DFT results

formula & space group & case & theory & remark & ¹¹B quadrupolar coupling constant C_Q [MHz] \\
\hline
BN & F-43m & C on N's site next to a vacancy of B, charge 0, spin 1, about C3v symmetry, nucleus: B with 4 N at 1.53 to 1.58 Å, 1.53 Å from the atom with the most spin, mean of 6 alike & r²SCAN on HSE06 geometries & the sign means little, as η is near 1 & 0.33 \\